C₂H₆(a) → C₂H₅(a) + H(a) on the Ru(10-11) facet
functional: RPBE//rev-vdW-DF2
energy of the activated complex relative to the reactant in the gas phase: 0.94 eV

gaseous Ca(triaz)2, triaz: 1,3-diisopropyltriazenido
functional: PBE0-D3(BJ)
dipole moment μ: 0.02 D
E(HOMO): -5.90 eV
theoretical E_gap (HOMO-LUMO): 5.39 eV
ZPVE: 1067.3 kJ mol⁻¹
absolute entropy at 298 K (standard state): 715 J/(mol K)
harmonic frequency of the strongest IR band: 1418 cm^-1

amorphous HfO₂ with 6.7×10¹⁴ OH/cm², reaction Hf(NMe2)4 → HfC8H24N4(H)* (in which the surface's O-H bond parts, with what it took from the surface in brackets; Hf(NMe2)4 = tetrakis(dimethylamido)hafnium) at a full inhibitor layer of butanethiol (bound by BuSH + OH* → C4H9S* + H2O; 3.3 per nm²), less one molecule per cell,, 1.19 nm² supercell
functional: HSE06-D3(BJ)//r²SCAN+rVV10
remark: not checked against measurements; one patch of a glass that a learned potential made
reaction energy from the separated reactants to the adsorbed products: -2.03 eV

a-SiO₂ surface at a coverage of 4.1 OH/nm², band of the torsion of OH bonded to Si (mixed with the C-C stretch of CH3 bonded to C; the higher in wavenumber of 2 such; one mode per cell) at the reacting site after the step O-H* + Hf(NEtMe)4 → O-Hf(NEtMe)3* + HNEtMe, cell area 1.5 nm²
functional: r²SCAN+rVV10
remark: one small patch, and a learned potential made the glass; the product may have lower forms
contribution of the assigned motion to the band: 61 %

F-terminated Si(100)-(2×1) (one F per dimer atom), one impact of a neutral 15 eV Ar atom, incident along the normal, on a line that passes 1.31 Å from Si 2.5 Å below the top and 0.63 Å from Si 3.9 Å below the top, slab at 0 K, depths below the host's highest atom, negative above it
functional: r²SCAN molecular dynamics
remark: one trajectory, not a mean
potential energy change at 265.6 fs: 6.53 eV
potential energy change at 307.6 fs: 4.66 eV

alpha-Al₂O₃, complex of C at the Al position and C at the Al position, charge -4, C1 symmetry, local vibrational mode: the 4th highest of 5, shared by the defect's C and C
functional: r2SCAN meta-GGA
remark: its lab check passed, but had no case like this
¹²C→¹³C isotope shift of the harmonic frequency with both defect C atoms substituted: -24.5 cm^-1

vacancy-compensated La-doped Pca2₁ HfO₂, La on 6.25% of cation sites and vacancies on 1.56% of O sites, (001) thin film under +1% epitaxial strain, equal biaxial, one Hf₃₀La₂O₆₃ SQS supercell, single-domain, Cartesian 1 along the longest lattice vector of the polar cell, 3 along +P with fluorite as the zero of polarization
functional: DFT (PBEsol)
remark: not checked against measurements
stiffness tensor element c44: 83 GPa
stiffness tensor element c55: 70 GPa
stiffness tensor element c66: 103 GPa

a-InGaZnO₄, O atom (bonded to 1 In, 1 Ga and 1 Zn; 3.69 Å from the defect) at interstitial H (charge -1; as a hydroxyl; nearest metals Zn at 2.4 Å, Ga at 2.4 Å, Zn at 2.5 Å, In at 2.7 Å and In at 2.8 Å)
functional: HSE06 on r²SCAN geometries
remark: such values missed their lab check; a learned potential made the glass; metals trap two of the electrons, and in HSE06 such forms are almost never as stable as charge +1
¹⁷O quadrupole coupling constant (C_Q): 5.09 MHz

face-centered cubic Ir, substitutional Cr
functional: RPBE
local magnetic moment on the solute atom: 1.4 μB
defect-induced change in total magnetic moment: 0.8 μB

gaseous ScCl2(NCO), name: dichloro(isocyanato)scandium
functional: ωB97X-D3(BJ)
zero-point vibrational energy (ZPVE): 0.428 eV
lowest harmonic vibrational frequency: 31 cm^-1
highest harmonic frequency ω_max: 2326 cm^-1

Al₂Y (Fd-3m, no. 227), Y self-interstitial
functional: PBEsol + transition-state theory with r²SCAN vibrations
remark: the same calculation in r2SCAN missed its lab check on diffusion in compounds; its lowest form is Y on Al's site plus Al interstitial; a lower path may exist
log10 Dd (Dd in cm²/s, diffusivity of the defect itself, T = 300 °C): -14.0

gas-phase reaction Nb(NEtMe)5 → NbH(NEtMe)4 + MeN=CHMe
functional: r²SCAN-D4//PBE0-D3(BJ)
remark: not checked against measurements
ΔH‡_298K for a single step: 135.2 kJ mol⁻¹

amorphous TiO₂ with 4.1×10¹⁴ OH/cm², (1,3-cyclohexadiene)(p-cymene)ruthenium adsorbed, supercell area 1.46 nm², p_gas = 10 Pa
functional: transition-state theory on HSE06-D3(BJ)//r²SCAN+rVV10
remark: not checked against measurements; one patch of a glass that a learned potential made
log₁₀ of the equilibrium fractional surface coverage of the undissociated molecule at 250 °C, reactions excluded: -0.8

Al (Fm-3m, no. 225), Bᵢ migration, B₂H₆ and H₂ partial pressures of 1 bar each, dilute-solution approximation, compound formation neglected
functional: PBEsol + harmonic transition-state theory on rescaled r²SCAN geometries and vibrations
remark: the same calculation in r2SCAN missed its lab check on diffusivities
common logarithm of the permeability coefficient in atoms per metre per second at 100 °C: -2.0
common logarithm of the permeability coefficient in atoms per metre per second at 400 °C: 11.5

single Cu atom on free-standing graphene with a six-atom vacancy (one ring removed) whose 6 edge atoms are each terminated by one F
functional: rev-vdW-DF2 on r²SCAN+rVV10 geometries
remark: the same calculation in r2SCAN+rVV10 missed its lab check; a lower state that displaces an atom of the sheet isn't counted
binding energy at the most stable site, relative to the free atom (positive = bound): 0.44 eV
ΔE_min (ref. adatom on pristine sheet): -0.06 eV

gaseous BCl3(NHMe2), name: trichloro(dimethylamine)boron
functional: CCSD(T)//ωB97X-D3(BJ)
remark: not checked against measurements; the ion is at best metastable; a dipole-bound anion wouldn't show in this basis
electron affinity (adiabatic, anion in loosely held pieces): -0.58 eV